Simulation summary

SnSSe [P-3m1], -2.4% biaxial strain in the (0001) plane | r2SCAN+D3(BJ) | average volume per atom: 23.9 Å³/atom
HfNb2TiSi4 [R3m] | DFT-PBEsol | average volume per atom: 16.9 Å³/atom